HSE12s predicts that tetragonal Ti3NbMoAl3 (space group No. 99) has a computed E_gap of 0.00 eV.
HSE06 gives SrNiRuGe2 (space group F222) a computed E_gap of 0.00 eV.